Simulation summary

Calculations on a surface Zn atom (bonded to 4 O; 1.3 Å below the adsorbate-free surface's top heavy atom; one of 2 alike) beside the adsorbed product of the step O-H* + ZnMe2 → O-ZnMe* + CH4 on hydroxylated wurtzite ZnO(0001), with 5.6 bridging OH per nm² (coverage 0.92 per nm²) with r²SCAN ΔSCF on r²SCAN+rVV10 geometries (remark: its lab check passed, but had no case like this; the slab has an unscreened polarization field; the slab's own field lowers the top's lines by roughly 0.2 eV against the substrate's; its calibration, in a metal, may not carry over; the product may have lower forms) yield a Zn 2p3/2 binding energy (referenced to the vacuum level of the adsorbate-free surface, calibrated to one measured line) of 1024.43 eV.